DFT results

Task: estimate the r2SCAN (VASP) result for Pt interstitial at the (111) coherent twin boundary in silicon [Fd-3m, No. 227] (q = 0).
Answer: net atomic charge of Pt from Bader analysis, lowest-energy site in the fault -1.4 e, closest platinum–silicon contact at the energetically preferred site inside the fault 2.386 Å, Bader charge of Pt far from the fault -1.4 e, d$_{min}$(Pt–Si) far from the fault 2.399 Å and ΔV$_{rel}$ at a site remote from the fault plane 13.9 Å³

Q: What does optB88-vdW//r2SCAN+rVV10 give for RuO4 adsorbed on a full inhibitor layer of butyl(dimethylamino)dimethylsilane (bound by SiMe2(nBu)(NMe2) + H* → SiC6H15* + C2H7N; 0.7 per nm²) on methylated amorphous SiO2 (a model of SiOCH), with 2.8 Si-CH3 and 1.4 OH per nm² (1.45 nm² cell) (remark: not checked against measurements; one patch of a glass that a learned potential made; the slab may have a lower form)?
A: The molecular E$_{ads}$, negative for exothermic adsorption is -0.55 eV.

Q: What does TASK give for a-Al$_{2}$O$_{3}$/a-InGaZnO$_{4}$ interface with a nearby oxygen vacancy (at a depth of 2.0 Å in amorphous Al$_{2}$O$_{3}$ from interface 1, with 2 Al and 1 In nearest neighbors) (remark: one site in one model; a metastable level in HSE06; the same calculation in HSE06 missed its lab check)?
A: The thermodynamic transition level ε(+1/0) relative to the valence band maximum of amorphous InGaZnO$_{4}$ is 1.55 eV.

Q: What does HISS give for amorphous InGaZnO$_{4}$ with one O atom replaced by Cl (O site, original bond lengths Zn–O 1.97 Å, Ga–O 2.01 Å, In–O 2.11 and 2.54 Å) (remark: a learned potential made the glass; not checked against measurements; one site in one model; includes a lasting rearrangement of the glass)?
A: The (+/−) charge transition level below the CBM is -0.53 eV.

Task: estimate the ωB97M-V/SMD//B3LYP-D4 result for the intermediate in the aqueous cleavage of the Si-O bond of Si(CH3)2(OH)-OSiH3 (a cluster model of a low-k organosilicate) by HF2⁻ (3 further explicit waters, etchant at 1 mol/L, associative path; at this point: adduct).
Answer: Wiberg bond index of the Si–O bond to the leaving group 0.38, central Si atomic charge (IAO) 1.70 e, intrinsic atomic orbital (IAO) charge of the departing oxygen -0.96 e and WBI(Si–F, new bond) 0.44

Q: What does r2SCAN+rVV10 on rescaled rev-vdW-DF2 geometries give for B in place of one Ru atom 4.4 Å below the Ru(10-11) surface (remark: the same calculation in rev-vdW-DF2 missed its lab check on pure metals)?
A: The reaction energy of B-for-Ru substitution by BH$_{3}$ gas, with 3/2 H$_{2}$(g) and solid Ru as by-products is 0.97 eV.

Q: What does r2SCAN on r2SCAN+rVV10 geometries give for the reaction Si-CH3 + HBr → Si-Br + CH4 of one molecule with one Si-CH3 bond in Si$_{36}$N$_{22}$C$_{28}$H$_{54}$ model of a-SiCN:H at 39 at% H (single typical site: bond length 1.86 Å, Si under attack with 2 N and 2 C neighbors, departing C with 3 H and 1 Si neighbors and angles to the bond of 110°, 111° and 112°) (remark: the same calculation in r2SCAN+rVV10 missed its lab check on reaction energies; the glass is a bond-switching model)?
A: The reaction energy ΔE (from the isolated molecule and bare glass, byproduct released as gas, negative if favorable) is -1.17 eV.

Task: estimate the r2SCAN+rVV10 result for the reaction N-H* + Mo(NMe2)4 → N-Mo(NMe2)3* + HNMe2 (Mo(NMe2)4 = tetrakis(dimethylamido)molybdenum) at a full inhibitor layer of acetylacetone (enol) (bound by Hacac + NH2* → C5H7O2* + NH3; 3.4 per nm²) on a-Si$_{3}$N$_{4}$ with an areal density of 4.3 per nm² for NH$_{2}$ and 4.3 per nm² for NH (A = 1.16 nm² per cell) (remark: not checked against measurements; from a constrained structure, not a true saddle; its edge-sharing tetrahedra may be unusually reactive; its electronic state is in doubt; one patch of a glass that a learned potential made; the slab has a lower form).
Answer: energy of the transition state with respect to the separated reactants 6.25 eV, barrier height measured from the adsorbed state 7.19 eV and transition-state destabilization by the inhibitor (positive if raised), inhibited minus uninhibited surface at their respective best sites 6.37 eV

Task: estimate the ωB97X-D3(BJ) result for the bimolecular oxidative-addition reaction between Ni(CO)$_{3}$(g) and SiH$_{2}$Cl$_{2}$(g) producing NiH(SiHCl$_{2}$)(CO)$_{3}$(g) (remark: the bond is only partly broken in the product).
Answer: interatomic distance of the former Si–H bond in the product 1.65 Å, Mayer bond order of the broken Si-H bond in the product 0.55, Ni-Si distance in the product (new bond) 2.32 Å, Ni–Si Mayer bond order in the product (new bond) 0.59, Ni-H distance in the product (new bond) 1.54 Å and Ni–H Mayer bond order in the product (new bond) 0.41

Q: What does DFT-PBEsol give for perovskite BaCeO3 (stress-free, space group Pnma, pseudocubic axes a ≤ b ≤ c, single domain at 0 K and fixed strain) (remark: not checked against measurements)?
A: The secant permittivity along a between ±1 MV/cm is 28.6, the polarization change ΔP along a under an applied field of 1 MV/cm is 2.44 μC cm⁻² and the energy storage density at 1 MV/cm along the a axis is 1.23 J/cm³.

Task: estimate the harmonic transition-state theory on RPBE//rev-vdW-DF2 result for the reaction SiH2SiH2* → 2 SiH2* on Si-terminated MnP-type RhSi(011) (axes b < a < c).
Answer: log10 of the forward rate coefficient in s⁻¹ at 200 °C 7.8, log10 of the forward rate coefficient in s⁻¹ at 300 °C 8.8, log10 of the forward rate coefficient in s⁻¹ at 400 °C 9.5 and log10 of the reverse rate constant in s⁻¹ at 300 °C, per site at unit coverages 6.4

Task: estimate the CCSD(T)//ωB97X-D3(BJ) result for the gas-phase dissociative electron attachment e⁻ + InCl2(NMe2) → InCl2 + NMe2⁻ (remark: not checked against measurements).
Answer: thermochemical threshold at 0 K 1.97 eV

Q: What does DFT (r2SCAN) give for lanthanum-doped Hf$_{0.5}$Zr$_{0.5}$O$_{2}$, monoclinic P21/c polymorph, 6.25% cation-site substitution, 1.56% of O sites vacant as compensation (Hf$_{15}$Zr$_{15}$La$_{2}$O$_{63}$ SQS supercell, one configuration, matched to the polar phase's (111) plane at +1% biaxial strain, own lowest-energy orientation) (remark: not checked against measurements)?
A: The shortest edge length of the pseudo-cubic unit cell is 4.984 Å, the median of the three pseudocubic lattice parameters is 5.144 Å and the longest edge of the pseudocubic cell is 5.332 Å.

Task: estimate the r2SCAN+rVV10 result for oxygen-deficient antipolar Pbca Hf$_{0.5}$Zr$_{0.5}$O$_{2}$ with cation fractions of 6.25% Y and 6.25% Gd compensated by vacancies at 3.12% of the oxygen positions (fully relaxed Hf$_{14}$Zr$_{14}$Y$_{2}$Gd$_{2}$O$_{62}$ supercell, one special quasi-random structure) (remark: not checked against measurements).
Answer: shortest edge length of the pseudo-cubic unit cell 5.068 Å, median of the three pseudocubic lattice parameters 5.130 Å and longest edge of the pseudocubic cell 5.260 Å

Q: What does DFT (r2SCAN) give for slip by 1/2[1-10] on the (110) plane in hafnium mononitride [Fm-3m, No. 225] (ε$_{⊥}$ = −3% (tension positive), energies as enthalpies at the resulting constant normal stress) (remark: not checked against measurements)?
A: The unstable stacking fault energy γ$_{usf}$ with relaxation only normal to the slip plane is 2006 mJ/m², the normalized displacement at the GSFE curve maximum, with atoms relaxed only normal to the fault plane is 0.38 and the maximum restoring stress, relaxation along the plane normal only is 32.20 GPa.

Q: What does r2SCAN+rVV10 give for a polar o-phase (Pca21) ZrO$_{2}$ (001) film with 6 layers of metal ions and vacuum on both sides (polar axis along c, 2 H$_{2}$O adsorbed on each surface and 1 H⁺ transferred from the positive to the negative surface per 27 Å² cell) (remark: not checked against measurements)?
A: The interlayer separation Δz between cation planes 1 and 2 (plane 1 at the positive polar surface) is 2.536 Å, the interlayer separation Δz between cation planes 2 and 3 (plane 1 at the positive polar surface) is 2.528 Å, the interlayer separation Δz between cation planes 3 and 4 (plane 1 at the positive polar surface) is 2.535 Å, the interlayer separation Δz between cation planes 4 and 5 (plane 1 at the positive polar surface) is 2.544 Å and the interlayer separation Δz between cation planes 5 and 6 (plane 1 at the positive polar surface) is 2.526 Å.